Calculated properties

Within r²SCAN+rVV10, an unsupported (-111) nanosheet comprising 3 cationic layers of m-HfO2 (P21/c) (H2O coverage of 4 per 44 Å² on each side) (remark: the same calculation in HSE06 missed its lab check; some molecules are loosely bound and turn easily; sensitive to the arrangement of H; the k-mesh can miss a band edge) is found to have an ionization energy (IE) from the bulk VBM to the mean vacuum level of the two faces of 5.49 eV.
Within LAK on r²SCAN geometries, an O atom (bonded to 1 Ga and 2 Zn; 3.11 Å from the defect) at interstitial H (charge -1; as a hydroxyl; nearest metals Zn at 2.4 Å, Ga at 2.5 Å, Ga at 2.6 Å, Zn at 2.6 Å and Ga at 2.9 Å) in amorphous GaZnO_x (Ga/Zn = 1/1) (remark: such values missed their lab check; a learned potential made the glass; metals trap two of the electrons; the sign means little, as η is near 1) is found to have a ¹⁷O QCC (C_Q) of 3.93 MHz.